DFT results

Task: estimate the HSE06-D3(BJ)//r²SCAN+rVV10 with a ωB97M-V cluster correction result for the etch step (*O)SiCl3 + Cl2(g) → *OCl + SiCl4(g) (Cl2 breaking the last Si-O back bond; once the site has reacted with 2 HCl) on α-cristobalite SiO2(101) with 4.9 Cl per nm² (1.63 nm² cell) (remark: not checked against measurements).
Answer: adsorption energy E_ads before reaction (negative = exothermic) -0.28 eV, reaction energy ΔE_r (free reactants → free products) 1.51 eV, ΔE (separated reactants → adsorbed products) 1.16 eV and E_des of the gaseous product 0.35 eV

Task: estimate the rev-vdW-DF2//r²SCAN+rVV10 result for the etch step (*Si)3SiBr + H2O(g) → (*Si)3Si(OH) + HBr(g) (H2O replacing Br) on Si(111):Br (1 Br per top Si) (supercell cross-section 1.15 nm²) (remark: not checked against measurements).
Answer: adsorption energy E_ads before reaction (negative = exothermic) -0.15 eV, reaction energy ΔE_r (free reactants → free products) 0.13 eV, ΔE (separated reactants → adsorbed products) -0.18 eV and E_des of the gaseous product 0.31 eV

Q: What does RPBE//r²SCAN+rVV10 give for the reaction NH3(g) → NH2* + H* (dissociative adsorption; NH2 goes to the Ge adatom and H to the Ge rest atom) at an adatom and the nearest rest atom (bare Ge and bare Ge) on clean Ge(111)-(2×2) with adatoms (periodic surface cell, 1.66 nm²) (remark: not checked against measurements)?
A: The E_ads before reaction (negative = bound) is -0.12 eV and the reaction energy ΔE, separated reactants → product is 0.02 eV.